MnNiP₂S₆ [#5] by LDA → volume 17 Å³ per atom
ThCr2Si2-type Pd₂Sb₂Sr by PBEsol → volume 23 Å³ per atom
Mg₂OSe₆Sn, two-dimensional (2D) nanosheet by HSE06 → calculated band gap 2.5 eV
copper zinc tin sulphide [#82], under biaxial strain of -1.6% in the (001) plane by PBEsol → strain normal to the (001) plane 2.045 %
HfWSiC [Pmmm] by PBE → volume 15 Å³ per atom
potassium trifluorocobaltate(II) [#123] by LDA (remark: doubtful) → density of states within about 0.4 eV of the Fermi level 0.688 states/eV per atom
Rb2PtH6 [Fm-3m], on the lattice of Cs2PtH6 by vdW-DF → bulk modulus 7 GPa
C14 Cr₂Ta, at 20 GPa by PBEsol → density of states within about 0.4 eV of the Fermi level 0.914 states/eV per atom